DFT results

crystal & space group & method & enthalpy of formation [eV atom⁻¹] \\
\hline
Mg-Rh-Al compound MgRhAl$_3$ & Pnma, No. 62 & r²SCAN & -0.47 \\